Calculated properties

O interstitial near the amorphous Al₂O₃/amorphous In₃GaZn₂O₈ interface (at a depth of 5.0 Å in amorphous Al₂O₃ from interface 2, bonded to 2 Al + 1 O for q = 0 and to 3 Al for q = -2) was studied in HISS (remark: one site in one model; its depth differs with its charge; the same calculation in HSE06 missed its lab check), where its effective correlation energy U (charge -1) equals -1.65 eV.
Within r²SCAN molecular dynamics, one impact of a neutral 25 eV H atom on (100) face of MgO with no adsorbed species (incident along the normal, aimed at a point 0.1 Å from the highest Mg atom, on a line that passes 0.10 Å from Mg at the top and 0.09 Å from O 2.1 Å below the top, slab at 0 K, depths below the host's highest atom, negative above it) (remark: the pseudopotentials make the closest collision's repulsion too high; one trajectory, not a mean) is found to have a depth of the projectile (at 5.6 fs) of -0.95 Å, a depth of the projectile (at 6.6 fs) of -1.52 Å, a depth of the projectile (at 7.6 fs) of -2.09 Å, a depth of the projectile (at 8.5 fs) of -2.66 Å and a depth of the projectile (at 9.5 fs) of -3.22 Å.
the reaction Hf(N(CH3)2)4(NH)* → Hf(N(CH3)2)3(NH)* + N(CH3)2* on Hf/N-terminated HfN(100) was studied in rev-vdW-DF2 (remark: this method missed its lab check), where its activation barrier from the adsorbed reactant equals 0.61 eV.
Within r²SCAN+rVV10 with HSE06 band edges, a Re_Al center in Al₄Sb₃As (P4̄3m) (alloy with ordered site occupancies, growth conditions best suited to forming the defect, μ_Re − μ_Re(elemental) = -0.21 eV, μ_Al − μ_Al(elemental) = -0.48 eV) (remark: not checked against measurements) is found to have a formation energy with Fermi level at valence band top (charge +2) of 3.04 eV, a formation energy with Fermi level at valence band top (charge +1) of 3.15 eV, a formation energy with Fermi level at valence band top (charge 0) of 3.64 eV, a formation energy with Fermi level at valence band top (charge -1) of 4.98 eV, a formation energy with Fermi level at valence band top (charge -2) of 6.86 eV and a formation energy with Fermi level in mid gap of 3.64 eV.
A nearest-neighbor Liᵢ–Sc_Hf pair in baddeleyite-type HfO₂ (lowest-energy configuration for each charge state) was studied in DD-r²SCAN (remark: not checked against measurements), where its transition level above valence band (+1/0) equals 0.81 eV, its pressure coefficient of the transition level's height above the valence band (+1/0) equals 4 meV/GPa and its pressure coefficient of the transition level's depth below the conduction band (+1/0) equals 4 meV/GPa.
Within harmonic transition-state theory on optB88-vdW//rev-vdW-DF2, the reaction Rh(acac)(cod)* → Rh(cod)* + acac* on Rh(211) precovered with 4.5 Si per nm² (1.78 nm² cell, acac: acetylacetonate, cod: 1,5-cyclooctadiene) (remark: the same calculation in rev-vdW-DF2 missed its lab check on clean surfaces' barriers; only an estimate, as no saddle converged; may be too fast, as any rise to the separated fragments isn't counted) is found to have a log10 of the forward rate constant in s⁻¹ (200 °C) of 9.1, a log10 of the forward rate constant in s⁻¹ (300 °C) of 9.8, a log10 of the forward rate constant in s⁻¹ (400 °C) of 10.2 and a log10 of the reaction probability per collision from the gas (300 °C) of 0.0.
Within DFT (r2SCAN), Ar migration by the interstitial mechanism in zinc-blende GaP (F-43m) (path: the lowest for long-range travel, charge 0) (remark: not checked against measurements) is found to have a migration barrier at a hydrostatic volume change of -1.5% of 0.865 eV, a migration barrier at a hydrostatic volume change of +1.5% of 0.819 eV, a migration barrier at -2% biaxial strain in the (001) plane in the most favourable orientation of 0.864 eV, a migration barrier at +2% biaxial strain in the (001) plane in the most favourable orientation of 0.778 eV, a migration barrier at -1% strain under uniaxial stress along [110] in the most favourable orientation of 0.791 eV and a migration barrier at +1% strain under uniaxial stress along [110] in the most favourable orientation of 0.772 eV.
A nearest-neighbor Zn_Si–Zn_Si pair in Si-I (μ_tot(q = -1) = 1 μB, μ_tot(q = -2) = 0 μB) was studied in DFT (r2SCAN) (remark: depends on the cell's size; such barriers missed their lab check, and real ones can be far lower), where its Marcus capture barrier (electron capture at charge -1) equals 0.80 eV and its Marcus capture barrier (hole capture at charge -2) equals 2.14 eV.
thermal ALD of RuAl on Al/Ru-terminated RuAl(110) from RuCp2, then Al(C2H5)3 (doses: 10 Pa for 2 s then 100 Pa for 10 s, with 5 s purges) was studied in a mean-field microkinetic model on RPBE//rev-vdW-DF2 (worse than guessing on published processes) (remark: this model missed its lab check; the model has no sink for the precursor's carbon, so any that stays limits growth; no growth of RuAl, with solid C favoured; that may be false, as this functional puts deposition too far uphill), where its net Al growth per cycle (200 °C) equals 0.0052 atoms/nm² and its net Ru growth per cycle (200 °C) equals 0.00 atoms/nm².
Within hybrid DFT (HSE06), a nearest-neighbor Hf_Al–C_Al pair in sapphire (Al₂O₃) (charge +1, spin 1/2, about C3 symmetry, nucleus: Al with 6 O at 1.82 to 2.14 Å, 3.19 Å from the atom with the most spin, mean of 3 alike) (remark: this charge is never the stable one) is found to have a quadrupole coupling eQVzz/h of ²⁷Al of 5.23 MHz, a field-gradient asymmetry η of 0.22, a net spin on the atom (in its Voronoi cell) of 0.006 electrons, a net s spin on the atom (in its PAW sphere) of 0.001 electrons, a net p spin on the atom (in its PAW sphere) of 0.002 electrons and a net d spin on the atom (in its PAW sphere) of 0.001 electrons.
CH₃N(CH)CHCH/CoSi₂(110) with mixed Co/Si termination was studied in rev-vdW-DF2, where its net Bader charge on the adsorbate equals -1.36 e, its work function change on adsorption (one adsorbate per 1.21 nm²) equals -1.09 eV and its highest harmonic wavenumber of the adsorbate equals 3065 cm-1.
Within DFT (PBEsol), the band of the antisymmetric Co-O stretch of O bonded to three Co and Mo (one mode per cell) at the reacting site after the step MoOCl4 → MoOCl3* + Cl* on adsorbate-free Co(0001) (cell area 0.8 nm²) (remark: such values missed their lab check in r2SCAN+rVV10; the product may have lower forms) is found to have a harmonic wavenumber of 344 cm-1.
An H atom (neighbours Zn at 1.69 Å (which has 4 O), Zn at 1.71 Å (3 O); nearest O at 2.50 and 2.57 Å) at interstitial H (charge -1; as H on metal; nearest metals Zn at 1.7 Å, Zn at 1.7 Å, Zn at 2.8 Å, Zn at 3.1 Å and Ga at 3.2 Å) in a-GaZnO (Ga:Zn = 1:1) was studied in DFT (r2SCAN) (remark: such values missed their lab check, which had only other elements; a learned potential made the glass; usually not the lowest form at this charge), where its quadrupole coupling C_Q of ²H equals 0.042 MHz and its field-gradient asymmetry η equals 0.84.
Within r²SCAN+rVV10, the reaction O-H* + GaBr3 → O-GaBr2* + HBr (first ligand exchange) on hydroxylated β-Ga2O3(010), with 5.8 terminal OH and 5.8 bridging OH per nm² (1.37 nm² cell) (remark: not checked against measurements) is found to have an adsorption energy before reaction (negative if bound) of -1.86 eV, a reaction energy (from the separated reactants to the separated products) of -0.63 eV, a reaction energy (from the separated reactants to the separated products, at the best site found) of -1.22 eV, a reaction energy (from the separated reactants to the adsorbed products, before desorption) of -1.05 eV and a desorption energy of the gaseous product of 0.42 eV.
Cr-doped wurtzite GaN with Cr on 16.7% of cation sites (no applied stress, one quasirandom Ga₄₀Cr₈N₄₈ supercell, lowest-energy route found for polarity inversion of 48 f.u., path unconstrained) was studied in HSE06 on r²SCAN+rVV10 geometries, where its calculated band gap (at the transition state) equals 1.52 eV.
the reaction Ir(EtCp)(cod)* + O* → Ir(cyclo[C(CHCH3)CHCHCHCH])(cod)* + OH* on Ir(211) precovered with 7.7 O per nm² (1.82 nm² cell, cod: 1,5-cyclooctadiene) was studied in rev-vdW-DF2, where its C-H distance in the transition state (breaking bond) equals 1.32 Å, its H-O distance in the transition state (forming bond) equals 1.30 Å, its magnitude of the transition state's imaginary frequency (rigid slab) equals 1207 cm-1, its net Bader charge on the adsorbate in the transition state equals 0.29 e and its zero-point correction to the forward barrier equals -0.13 eV.
Within HSE06 on r²SCAN geometries, an In atom (bonded to 5 O; 3.77 Å from the defect) at an O vacancy (charge +2; the missing O was bonded to 1 In, 1 Ga and 2 Zn; nearest metals Ga at 2.3 Å, Zn at 2.3 Å, Zn at 2.5 Å, In at 2.6 Å and Zn at 3.1 Å) in amorphous indium gallium zinc oxide with an atomic ratio of In:Ga:Zn = 3:2:1 (remark: such values missed their lab check, which had only other elements; a learned potential made the glass; the sign means little, as η is near 1) is found to have a quadrupole coupling C_Q of ¹¹⁵In of -313 MHz.
OH(ads) → H(ads) + O(ads) on Ru(101̄5) with 8.9 O atoms per nm² preadsorbed (surface cell area 1.35 nm²) was studied in harmonic transition-state theory on optB88-vdW//rev-vdW-DF2 (remark: the same calculation in rev-vdW-DF2 missed its lab check on clean surfaces' barriers; the layer rearranges into a higher form than its reference, and a lower one may exist; the barrier may be too high, as the path starts above the reactants' lowest state; the search may have missed a lower arrangement of the layer), where its log10 of the backward rate constant in s⁻¹ (300 °C, per site at unit coverages) equals 7.9.
Cr adatom at a close-packed Ag(100) step was studied in transition-state theory on PBEsol with r²SCAN+rVV10's prefactor (remark: the same calculation in r2SCAN+rVV10 missed its lab check on barriers), where its rate per path of hopping on the terrace (25 °C) equals 4000 s⁻¹, its rate per path of hopping on the terrace (100 °C) equals 250000 s⁻¹, its rate per path of hopping on the terrace (250 °C) equals 2.7e+07 s⁻¹ and its rate per path of hopping on the terrace (400 °C) equals 3.7e+08 s⁻¹.
the reaction [Zn(H₂O)₆]²⁺ + C₇H₄O₃²⁻ ⇌ [Zn(C₇H₄O₃)(H₂O)₄] + 2 H₂O in aqueous solution (ligand, in any protonation state: salicylate) was studied in LC-ωPBE-D3(BJ)/SMD//B3LYP-D4 with no outer waters (remark: the same calculation in ωB97M-V/SMD missed its lab check; the method's mean absolute error on like measurements is 10.4 log units), where its log10 of the binding constant at 25 °C equals 18.7.
Within ωB97X-D3(BJ), gaseous Co(acac)(C4H6) (name: (acetylacetonato)(butadiene)cobalt) is found to have a Hirshfeld charge on the Co atom of 0.24 e, a Hirshfeld charge on the acetylacetonato ligand of -0.24 e, a Hirshfeld charge on the butadiene ligand of 0.01 e, a Hirshfeld spin population on the Co atom of 2.06, a Hirshfeld spin population on the acetylacetonato ligand of 0.10 and a Hirshfeld spin population on the butadiene ligand of -0.16.
A Re_Al center in rhombohedral perovskite LaAlO₃ (Δμi = 0 for all elements, relative to the elemental phases) was studied in r²SCAN with HSE06 band edges (remark: not checked against measurements), where its formation energy with Fermi level in mid gap equals 5.64 eV and its most stable charge with Fermi level in mid gap equals 1 e.
Within DFT (r2SCAN), an In atom (bonded to 5 O; 2.57 Å from the defect) at interstitial H (charge +1; as a hydroxyl; nearest metals In at 2.5 Å, In at 2.6 Å, In at 2.6 Å, In at 2.8 Å and In at 3.1 Å) in amorphous indium gallium zinc oxide with an atomic ratio of In:Ga:Zn = 10:1:1 (remark: such values missed their lab check, which had only other elements; a learned potential made the glass; includes a lasting rearrangement of the glass) is found to have a quadrupole coupling C_Q of ¹¹⁵In of 346 MHz and a field-gradient asymmetry η of 0.52.
Al(CH₂CHCH₂)Cl adsorbed on the Al-terminated NiAl(100) surface was studied in r²SCAN+rVV10//rev-vdW-DF2 (remark: the same calculation in rev-vdW-DF2 missed its lab check), where its formation energy (against Al(s), CH4(g), HCl(g) and H2(g)) equals 0.00 eV.
RuTi (Pm3̄m) was studied in DFT (r2SCAN), where its Bader charge of Ru (on the site beside 8 Ti and 6 Ru) equals -1.40 e and its Bader charge of Ti (on the site beside 8 Ru and 6 Ti) equals 1.40 e.
Within r²SCAN+rVV10, the band of the torsion of OH bonded to Si (one mode per cell) at the reacting site after the step O-SiMe3* + ZrCl4 → O-ZrCl3* + SiMe3Cl (earlier: SiMe3(NMe2) binds at O-H and loses NMe2 as HNMe2) on α-cristobalite SiO2(101) with 4.9 single silanols per nm² (1.6 nm² cell) (remark: not checked against measurements; the product may have lower forms) is found to have an infrared intensity (per cell, field normal to the surface) of 2.9 km/mol.
Within HSE06 (relaxed in HSE06), interstitial H in amorphous In-Sn oxide (In:Sn = 9:1) (mean over samples, Fermi level at the conduction band minimum, against ½H2) (remark: a learned potential made the glass; the activation energy is too high, to judge by measurements on In-Ga-Zn oxides) is found to have a lowest formation energy plus long-range migration barrier (charge +1) of -0.32 eV.
Within DFT (r2SCAN), interstitially incorporated Li in amorphous Ru₅₀Ti₅₀ (relaxed from the largest voids, site-averaged) (remark: not checked against measurements; a learned potential made the glass) is found to have a solution energy (against bulk Li) of 0.65 eV.
Within DFT (r2SCAN), a nearest-neighbor P_In–C_P pair in zinc blende InP (charge -1, C3v symmetry, local vibrational mode: the 2nd highest of 6, 2-fold degenerate) is found to have a harmonic wavenumber of 416 cm-1, a harmonic wavenumber (64-site cell, one k-point) of 410 cm-1 and a harmonic wavenumber (¹³C in place of ¹²C at the defect's C) of 402 cm-1.
Hg on Si's site in zinc-blende SiGe (F-43m) (an ordered alloy, charge -1, spin 1/2, about Cs symmetry, nucleus: Si with 4 Ge at 2.40 Å, 5.97 Å from the atom with the most spin, mean of 2 alike) was studied in PBEsol on HSE06 geometries (remark: sensitive to the k-mesh; the isotropic part lacks core polarization), where its isotropic ²⁹Si hyperfine coupling a equals -8.84 MHz and its axial ²⁹Si hyperfine coupling b (A∥ = a + 2b) equals -2.04 MHz.
gaseous AlH2Cl (name: chlorodihydridoaluminium) was studied in binary-encounter-Bethe (BEB) theory on G0W0 levels//ωB97X-D3(BJ) (remark: not checked against measurements), where its total electron-impact ionization cross section at 100 eV equals 6.80 Å², its total electron-impact ionization cross section at 200 eV equals 5.05 Å², its total electron-impact ionization cross section at 500 eV equals 2.81 Å² and its total electron-impact ionization cross section at 1000 eV equals 1.66 Å².
Within r²SCAN+rVV10, clean 4H-SiC(112̄0) after uptake of 0.9 HF/nm² (1.07 nm² surface cell) is found to have a mean Bader charge (added F bonded to 1 Si) of -0.89 e and a mean F-Si bond length (added F bonded to 1 Si) of 1.594 Å.